DFT results

formula & space group & case & functional & remark & result \\
\hline
aqueous [BiBr(H2O)7]²⁺ & - & dodecahedral, singlet & ωB97M-V/SMD//B3LYP-D4 with 12 explicit outer waters & - & total intrinsic atomic orbital (IAO) charge on the outer waters 0.51 e \\
gas-phase dissociative electron attachment e⁻ + SeMe(tBu) → Se(tBu) + CH3⁻ & - & - & ωB97M-V//ωB97X-D3(BJ) & not checked against measurements & thermochemical threshold E$_{th}$(0 K) 2.59 eV \\
α-OSn & P4/nmm & N$_{\mathrm{O}}$ & DD-RSH-CAM + a hydrogenic model with r2SCAN's band mass & an unsure finite-size correction; the host's gap may be too wide; this method missed its lab check & (0/-1) defect level below the bottom of the conduction band 0.45 eV \\
the aqueous cleavage of the Si-O bond of SiF3-OAl(OH)3⁻ (a cluster model of a silicate of Al) by water (helped by H3PO4) & - & 3 further explicit waters, etchant at 1 mol/L, an alternative to the lowest path found, associative path & PBE0-D3(BJ)/SMD//B3LYP-D4 & this method missed its lab check; the metal has fewer neighbors than in many solids, so may react far more easily than its film; the metal may hold too few waters; forms with a further bridge, which can be much lower, were left out & maximum Gibbs energy rise from the reactants or any minimum to a later transition state at 25 °C 57.0 kJ mol⁻¹ \\